DFT results

We ran DFT (r2SCAN) on an O atom (bonded to 1 Ga and 2 Zn; 2.93 Å from the defect) at an O vacancy (charge +2; the missing O was bonded to 2 In and 1 Ga; nearest metals In at 2.1 Å, In at 2.3 Å, Ga at 2.7 Å, Ga at 3.3 Å and Ga at 3.9 Å) in low-density a-InGaZnO₄ model with ρ = 4.75 g·cm⁻³ (remark: such values missed their lab check; a learned potential made the glass) and found that its quadrupole coupling C_Q of ¹⁷O is 4.32 MHz and its field-gradient asymmetry η is 0.62.
When an O atom (bonded to 2 In, 1 Ga and 1 Zn; 3.26 Å from the defect) at an O vacancy (charge 0; the missing O was bonded to 2 In and 1 Ga; nearest metals Ga at 1.5 Å, In at 1.8 Å, Zn at 3.2 Å, In at 3.3 Å and Zn at 3.4 Å) in amorphous In-Ga-Zn oxide (In:Ga:Zn = 5:1:6) is calculated with LAK on r²SCAN geometries (remark: such values missed their lab check; a learned potential made the glass; includes a lasting rearrangement of the glass), the quadrupole coupling C_Q of ¹⁷O is 3.53 MHz.
We ran r²SCAN with semicore states on an O atom (bonded to 3 In and 1 Ga at 1.86 to 2.23 Å) in amorphous indium-gallium oxide (1:1 In:Ga) (quenched, defect-free, sample ID 4) (remark: such values missed their lab check; a learned potential made the glass) and found that its quadrupole coupling C_Q of ¹⁷O is 2.12 MHz.
When an O atom (bonded to 3 In at 2.14 to 2.15 Å) in In₂O₃ in the amorphous state (quenched, defect-free, sample ID 1) is calculated with LAK on r²SCAN geometries (remark: such values missed their lab check; a learned potential made the glass), the quadrupole coupling C_Q of ¹⁷O is 3.53 MHz.
When an O atom (bonded to 4 In at 2.07 to 2.32 Å) in a-InGaZnO (In:Ga:Zn = 2:2:1) (quenched, defect-free, sample ID 7) is calculated with r²SCAN with semicore states (remark: such values missed their lab check; a learned potential made the glass), the quadrupole coupling C_Q of ¹⁷O is 1.40 MHz.
We ran HSE06 on r²SCAN geometries on an O atom (bonded to 3 In and 1 Zn; 2.91 Å from the defect) at an O vacancy (charge 0; the missing O was bonded to 3 In and 1 Zn; nearest metals In at 1.8 Å, Zn at 2.4 Å, In at 2.6 Å, In at 2.7 Å and In at 3.0 Å) in amorphous indium-zinc oxide (5:1 In:Zn) (remark: such values missed their lab check; a learned potential made the glass; it may ionize in a larger cell) and found that its quadrupole coupling C_Q of ¹⁷O is 1.25 MHz.
We ran LAK on r²SCAN geometries on an O atom (bonded to 1 In, 1 Ga and 1 Zn; 3.11 Å from the defect) at an O vacancy holding two H (charge 0; as two H on metals; the missing O was bonded to 2 In, 1 Ga and 1 Zn; nearest metals In at 1.6 Å, Ga at 1.8 Å, Zn at 2.7 Å, In at 3.3 Å and Ga at 3.8 Å) in a-InGaZnO (In:Ga:Zn = 1:3:2) (remark: such values missed their lab check; a learned potential made the glass; the structure isn't a minimum in HSE06; includes a lasting rearrangement of the glass) and found that its quadrupole coupling C_Q of ¹⁷O is 4.49 MHz.
When an O atom (bonded to 3 In at 2.07 to 2.16 Å) in amorphous In-Ga-Zn oxide (In:Ga:Zn = 4:2:3) (defect-free, quenched sample 6) is calculated with LAK on r²SCAN geometries (remark: such values missed their lab check; a learned potential made the glass), the quadrupole coupling C_Q of ¹⁷O is 4.55 MHz.
We ran HSE06 on r²SCAN geometries on an O atom (bonded to 2 In and 1 Ga; 2.98 Å from the defect) at interstitial H (charge -1; as H on metal; nearest metals Ga at 1.6 Å, Ga at 2.9 Å, Ga at 3.1 Å, In at 3.2 Å and In at 3.2 Å) in a-InGaZnO (In:Ga:Zn = 1:4:1) (remark: such values missed their lab check; a learned potential made the glass; usually not the lowest form at this charge; includes a lasting rearrangement of the glass) and found that its quadrupole coupling C_Q of ¹⁷O is -4.35 MHz.
We ran HSE06 on r²SCAN geometries on an O atom (bonded to 2 In and 1 Ga at 1.78 to 2.18 Å) in amorphous indium-gallium oxide (3:1 In:Ga) (quenched, defect-free, sample ID 2) (remark: such values missed their lab check; a learned potential made the glass) and found that its quadrupole coupling C_Q of ¹⁷O is 4.90 MHz.
We ran LAK on r²SCAN geometries on an O atom (bonded to 2 In and 1 Ga; 3.89 Å from the defect) at an O vacancy (charge +2; the missing O was bonded to 2 In and 1 Ga; nearest metals Ga at 2.1 Å, In at 2.4 Å, In at 2.7 Å, Ga at 3.0 Å and Ga at 3.4 Å) in amorphous indium-gallium oxide (1:2 In:Ga) (remark: such values missed their lab check; a learned potential made the glass) and found that its quadrupole coupling C_Q of ¹⁷O is -4.75 MHz.
When an O atom (bonded to 2 Ga and 1 Zn; 2.54 Å from the defect) at an O vacancy holding one H (charge -1; as H on metal; the missing O was bonded to 2 In and 2 Ga; nearest metals Ga at 1.8 Å, Ga at 2.2 Å, In at 2.3 Å, In at 2.3 Å and Ga at 3.4 Å) in a-InGaZnO (In:Ga:Zn = 4:1:1) is calculated with DFT (r2SCAN) (remark: such values missed their lab check; a learned potential made the glass; the structure isn't a minimum in HSE06; it may ionize in a larger cell; metals trap two of the electrons, and in HSE06 such forms are almost never as stable as charge +1), the quadrupole coupling C_Q of ¹⁷O is 3.61 MHz and the field-gradient asymmetry η is 0.71.